Simulation summary

Formula	Space group	System	Method	Remark	Result
gas-phase ion-pair formation e⁻ + SiMe3F → SiMe2F⁺ + CH3⁻ + e⁻	-	-	PBE0-D3(BJ)//ωB97X-D3(BJ)	not checked against measurements	thermochemical threshold energy at 0 K 10.77 eV
vapor-phase conversion of RhCl(PF3)2 into RhH2Cl(PF3)2 via H2 oxidative addition	-	-	PW6B95-D3(BJ)//ωB97X-D3(BJ)	the same calculation in ωB97M-V missed its lab check on transition metals' reaction enthalpies	reaction enthalpy at 298 K -24.8 kJ/mol
adsorbate-free Mo(110)	-	C atom (in C6H5S; bonded to H and 2 C, and to 2 Mo of the surface) of reacted PhSH (split into C6H5S (on Mo) and H (on Mo)), 0.89 nm⁻² coverage	r2SCAN ΔSCF on r2SCAN+rVV10 geometries	not checked against measurements; other products may be lower	core-level C 1s binding-energy shift (relative to C bonded to H and 2 C in gaseous PhSH, 1.39 and 1.39 Å from its heavy neighbours, after adding the adsorbate-free surface's work function) -0.94 eV; initial-state part of the C 1s shift (relative to C bonded to H and 2 C in gaseous PhSH, 1.39 and 1.39 Å from its heavy neighbours, after adding the adsorbate-free surface's work function) 1.87 eV; final-state (screening) part of the C 1s shift (relative to C bonded to H and 2 C in gaseous PhSH, 1.39 and 1.39 Å from its heavy neighbours, after adding the adsorbate-free surface's work function) -2.81 eV
initially clean α-Al2O3(0001) surface with 5.1 O atoms per nm² each replaced by 2 Cl	-	removal of one surface atom as AlCl3(g), surface area of 1.37 nm² per cell	RPBE//r2SCAN+rVV10	not checked against measurements; a rebuilt layer, which a real surface needn't reach; an upper bound	removal energy (at the easiest site found, with any ligands taken from the surface) 0.11 eV
gas-phase formation of Zn(SiCl3)Cl and HCl from ZnCl2 and SiHCl3 by silylation	-	-	ωB97X-D3(BJ)	-	activation entropy at 298 K and 1 bar (from separated reactants, singlet path) -125.6 J/(mol K); zero-point contribution to the activation enthalpy (from separated reactants, singlet path) -5.4 kJ/mol
amorphous In-Ga-Zn oxide (In:Ga:Zn = 4:2:3)	-	O atom (of a hydroxyl; neighbours Zn at 1.97 Å (which has 4 O), In at 2.11 Å (5 O); H at 0.967 Å; 0.97 Å from the defect) at interstitial H (charge +1; as a hydroxyl; nearest metals Zn at 2.5 Å, In at 2.6 Å, Ga at 2.6 Å, In at 3.3 Å and Ga at 3.4 Å)	r²SCAN	such values missed their lab check; a learned potential made the glass; includes a lasting rearrangement of the glass	quadrupole coupling C_Q of ¹⁷O -6.16 MHz; field-gradient asymmetry η 0.64
a-InGaZnO4 (cooling rate 270 K/ps)	-	Zn atom (bonded to 4 O; 3.84 Å from the defect) at interstitial H (charge -1; as H on metal; nearest metals Zn at 1.7 Å, In at 2.0 Å, Zn at 2.1 Å, Ga at 2.7 Å and Ga at 3.4 Å)	LAK on r2SCAN geometries	such values missed their lab check; a learned potential made the glass; usually not the lowest form at this charge	quadrupole coupling C_Q of ⁶⁷Zn 26.8 MHz
adsorbate-free Ru(0001)	-	band of the antisymmetric Ru-S stretch of S bonded to C and three Ru (one mode per cell) at the reacting site after the step EtSH → SEt* + H* (EtSH dissociates at a bond to H), in-plane cell area of 1.0 nm²	PBEsol	such values missed their lab check in r2SCAN+rVV10; the product may have lower forms	harmonic wavenumber 307 cm-1
β-Si3N4(0001) with 6.0 OH/nm² and 6.0 NH/nm²	-	reaction O-H* + Ru(tmm)(CO)3 → O-Ru(CO)3(tmm·H)* (Ru(tmm)(CO)3 = tricarbonyl(trimethylenemethane)ruthenium) at a full inhibitor layer of bis(dimethylamino)dimethylsilane (bound by SiMe2(NMe2)2 + H* → SiC4H12N* + C2H7N; 2.0 per nm²), less one molecule per cell,, 1.50 nm² periodic slab, gas held at 10 Pa	transition-state theory on ωB97M-V//r2SCAN+rVV10	not checked against measurements; the product can fall back, so it assumes a further step that takes 1 s; the slab has a lower form; with estimated vibrations	log10 of the net rate per site in s⁻¹, ignoring competing reactions (150 °C) -10.1; log10 of the net rate per site in s⁻¹, ignoring competing reactions (250 °C) -9.4; log10 of the net rate per site in s⁻¹, ignoring competing reactions (350 °C) -10.1
AlAs	F-43m	Sc on Al's site at the intrinsic stacking fault on (111), charge 0	HSE06 on r2SCAN geometries	not checked against measurements	segregation energy (on the site nearest the fault plane, negative if bound) -0.077 eV
an O vacancy in amorphous Ga-Zn oxide (Ga:Zn = 1:1)	-	mean over O sites bonded to 1 Ga + 3 Zn	r²SCAN	a learned potential made the glass; not checked against measurements	energy relative to the average O site (charge +2) 0.03 eV
near-interface H_i at the Al0.25Ga0.75N(0001)/Al2O3 interface	-	5.0 Å into the Al0.25Ga0.75N from interface 2, the N face, (000-1), of Al0.25Ga0.75N against Al2O3, bonded to 1 Ga + 1 N at charge +1, bonded to 1 Al + 2 Ga at charge -1, Fermi level at the VBM of Al0.25Ga0.75N, against H2 molecules	HISS	one site in one model; not checked against measurements	formation energy (charge +1) -1.21 eV; formation energy (charge 0) 3.10 eV; formation energy (charge -1) 5.55 eV
H2_ad on the rhodium (111) facet already bearing Cp ligands at a surface density of 1.3 nm⁻²	-	in-plane cell area 1.57 nm²	rev-vdW-DF2	it may split as it lands	net Bader charge on the adsorbate -0.01 e; work function change on adsorption -0.08 eV; highest harmonic wavenumber of the adsorbate 2123 cm-1
Si	-	O–F complex (O(i)–F(i)), charge +1, C1 but nearly Cs symmetry, local vibrational mode: the highest of 3, an asymmetric Si-O-Si stretch	r²SCAN	-	share of the mode's kinetic energy (on the defect's O) 0.78; share of the mode's kinetic energy (on a Si 1.61 Å from the defect's O) 0.15; share of the mode's kinetic energy (on a Si 1.66 Å from the defect's O) 0.06; angle of the motion from a ⟨111⟩ direction (for the defect's O) 14 degrees
Ag solute at the fcc Cu Σ5 (001) twist boundary	-	boundary loaded with 1.56 solute atoms per nm²	r²SCAN	this method missed its lab check	segregation energy from its most stable site in bulk Cu (negative if bound) (most stable site) -0.52 eV
transition state of the first step of aqueous silicon–nitrogen bond cleavage by H3PO4 in the silicon nitride model compound Si(OH)3–NH2	-	3 further explicit waters, etchant at 1 mol/L, associative path; at this point: Si-O forms	ωB97M-V/SMD//B3LYP-D4	-	Si-N Wiberg bond order (bond to the leaving group) 0.54; intrinsic atomic orbital charge on the central Si 1.92 e; intrinsic atomic orbital charge on the leaving N -0.79 e; Si-O Wiberg bond order (forming bond) 0.07
monoclinic HfO2	P21/c, No. 14	Hg at the Hf position, spin magnetic moments of 0 and 1 μB in charge states +2 and +1, respectively	r²SCAN	the host also self-traps holes; such energies were too low in their lab check	vertical photoionization energy (hole release from charge +2) 1.37 eV
bond scission of adsorbed CH3C(CH)OH that gives CH3C(C)OH* and H* on iridium (111)	-	-	rev-vdW-DF2	not checked against measurements	reaction energy (each species adsorbed separately) -0.60 eV
gas-phase reaction W(NtBu)2(NMe2)2 + HF → W(NtBu)2F(NMe2) + HNMe2	-	-	ωB97M-V//PBE0-D3(BJ)	not checked against measurements	reaction enthalpy at 298 K -54.8 kJ/mol; Gibbs energy of reaction at 298 K and 1 bar -62 kJ/mol; Gibbs energy of reaction at 500 K and 1 bar -69 kJ/mol; Gibbs energy of reaction at 700 K and 1 bar -75 kJ/mol
W substituting for Ni at the Σ5 (310)[001] symmetric tilt grain boundary in NiAl with the CsCl structure	-	one Ni atom replaced by solute per 0.78 nm² of GB, 1.2 Å from the boundary plane	r²SCAN	not checked against measurements	segregation energy from a substitutional site in bulk NiAl (negative if bound) -0.57 eV
AlN with dual cation substitution by Zn (16.7%) and Ta (8.33%) in the layered-hexagonal (h-BN-type) phase, layers held planar	-	zero stress, one Al36Zn8Ta4N48 special quasirandom structure (SQS)	HSE06 on r2SCAN+rVV10 geometries	this method missed its lab check	calculated band gap (counting any defect levels) 1.77 eV
amorphous oxide of Ga and Zn in the atomic ratio 2:1	-	O atom (neighbours Ga at 1.84 Å (which has 4 O), Ga at 1.86 Å (4 O), Ga at 2.03 Å (5 O); 2.8 Å from the defect) at interstitial H (charge -1; as H on metal; nearest metals Ga at 1.6 Å, Zn at 1.8 Å, Ga at 2.9 Å, Ga at 3.2 Å and Zn at 3.2 Å)	LAK on r2SCAN geometries	such values missed their lab check; a learned potential made the glass; usually not the lowest form at this charge; includes a lasting rearrangement of the glass	quadrupole coupling C_Q of ¹⁷O 4.33 MHz; field-gradient asymmetry η 0.82
amorphous SiO2 with 4.1 OH per nm²	-	etch step (*O)2SiF2 + CF2(g) → (*O)SiF2-CF2-*O (CF2 inserting into the Si-O back bond; once the site has reacted with 1 HF), at a site with one Si that starts bonded to F at 1.57, F at 1.58, O at 1.59 and O at 1.61 Å, whose 1.61 Å bond breaks, 1.45 nm² cell	HSE06-D3(BJ)//r2SCAN+rVV10	not checked against measurements; one patch of a glass that a learned potential made; one site of one small amorphous model; the surface is metastable, as it has a lower form	adsorption energy before reaction (negative if bound) -0.35 eV; reaction energy (from the separated reactants to the product) -0.97 eV; reaction energy (from the separated reactants to the product, at the best site found) -1.03 eV
SiO2 on Si(001) under 1.5% biaxial tension	-	O atom (bonded to 2 Si at 1.61 to 1.68 Å with an angle of 131°; 3.1 Å from the defect's centre; 1.4 Å into the amorphous SiO2 from the interface) at a Si dangling bond (backed by three Si, a centre of the Pb family) (charge -1; 0.7 Å into the Si from the interface) in a stack	HSE06 ΔSCF	atoms' shifts narrowly missed their lab check; one small model of the interface	core-level O 1s binding-energy shift (relative to the same atom without the defect) -0.72 eV